| crystal | space group | system | theory | result | observed |
|---|---|---|---|---|---|
| AgV2SbO8 | C2/m | - | LDA | mass density 4.61 g/cc | - |
| Mg-Pt-Ag compound MgPt8Ag | #12 | - | PBE | mass density 17.86 g/cc; signed distance to the hull of all other phases (positive above) 18 meV atom⁻¹; cohesive energy (E_coh) 5.08 eV per atom; total DOS at the Fermi energy 0.96 per eV per atom | - |
| Zn(OH)2 (zinc(II) hydroxide) | #19 | - | r2SCAN | mass density 3.18 g/cc; signed distance to the hull of all other phases (positive above) 1 meV atom⁻¹; cohesive energy (E_coh) 3.65 eV per atom | density 3.1 g/cm³ |
| CaTbAl6H (calcium terbium aluminum hydride) | #38 | no spin | r2SCAN | mass density 3.70 g/cc; total DOS at the Fermi energy 0.266 per eV per atom | - |
| LuCoSi3 (lutetium cobalt silicide) | #107 | - | r2SCAN | mass density 7.06 g/cc; signed distance to the hull of all other phases (positive above) 44 meV atom⁻¹; cohesive energy (E_coh) 5.17 eV per atom; total DOS at the Fermi energy 0.25 per eV per atom | - |
| Mg3PdGe4O12 | #1 | - | r2SCAN | mass density 5.43 g/cc; signed distance to the hull of all other phases (positive above) 82 meV atom⁻¹; cohesive energy (E_coh) 4.95 eV per atom | - |
| LaPt6B2 (lanthanum platinum boride) | #191 | - | r2SCAN | mass density 14.55 g/cc; signed distance to the hull of all other phases (positive above) -81 meV atom⁻¹; cohesive energy (E_coh) 6.35 eV per atom; total DOS at the Fermi energy 0.28 per eV per atom | - |
| CaBiO2Br | #65 | - | PBEsol | mass density 6.17 g/cc | - |